K₃LaTb₂Se₆ (space group C2/m) by r²SCAN+rVV10 shifted to the HSE06 gap → refractive index at long wavelengths 2.27, electronic permittivity 5.16, refractive index at 589 nm 2.42, birefringence at long wavelengths 0.128, birefringence at 589 nm 0.175, Abbe number 11